Task: estimate the AMSET without the carriers' screening of phonons (r²SCAN's bands fitted to HSE06's, with spin-orbit coupling) result for AgCuAl2Te4 in I-42m (temperature: 600, bands: hse06, carriers: electrons, doping: 19).
Answer: rate at which polar phonons scatter electrons in the pure crystal at 600 K 35.7 per ps and Seebeck coefficient with 10¹⁹ electrons per cm³ at 600 K by AMSET -227 μV/K

Q: What does AMSET without the carriers' screening of phonons (r²SCAN's bands fitted to HSE06's, with spin-orbit coupling) give for Na2In2Sb7As in P21/m (temperature: 600, bands: hse06, carriers: electrons, doping: 19)?
A: The rate at which polar phonons scatter electrons in the pure crystal at 600 K is 88.7 per ps and the Seebeck coefficient with 10¹⁹ electrons per cm³ at 600 K by AMSET is -401 μV/K.

Q: What does AMSET without the carriers' screening of phonons (r²SCAN's bands fitted to HSE06's, with spin-orbit coupling) give for Ag2GaAlTe4 in I-4 (temperature: 600, bands: hse06, carriers: electrons, doping: 19)?
A: The rate at which polar phonons scatter electrons in the pure crystal at 600 K is 33.7 per ps and the Seebeck coefficient with 10¹⁹ electrons per cm³ at 600 K by AMSET is -157 μV/K.

Q: What does AMSET without the carriers' screening of phonons (r²SCAN's bands fitted to HSE06's, with spin-orbit coupling) give for α-GeSe in Pnma (temperature: 600, bands: hse06, carriers: electrons, doping: 19)?
A: The rate at which polar phonons scatter electrons in the pure crystal at 600 K is 85.1 per ps and the Seebeck coefficient with 10¹⁹ electrons per cm³ at 600 K by AMSET is -409 μV/K.

Task: estimate the AMSET without the carriers' screening of phonons (r²SCAN's bands fitted to HSE06's, with spin-orbit coupling) result for Zn4BiSb7 in P21 (temperature: 600, bands: hse06, carriers: electrons, doping: 19).
Answer: rate at which polar phonons scatter electrons in the pure crystal at 600 K 14.8 per ps and Seebeck coefficient with 10¹⁹ electrons per cm³ at 600 K by AMSET -430 μV/K